Simulation summary

According to r²SCAN, hcp Au (hexagonal close-packed starting structure) (remark: doubtful) has an energy relative to fcc of 2.49 meV atom⁻¹.